r2SCAN+D3(BJ) gives the neutral Zn<sub>Hg</sub> defect (site 2 of 2) in monoclinic ordered Cd<sub>0.625</sub>Hg<sub>0.25</sub>Zn<sub>0.125</sub>S [Cm, monoclinic] (supercell size: 48 atoms, reference: pure elements) (remark: doubtful: it includes the strain energy of another functional's geometry) a ΔE<sub>f</sub> of -1.34 eV.
r²SCAN predicts that the neutral C<sub>i</sub> defect in tetragonal BaCo<sub>2</sub>B<sub>2</sub> [I4/mmm, tetragonal] (supercell size: 25 atoms, reference: pure elements) has a ΔE<sub>f</sub> of 0.94 eV.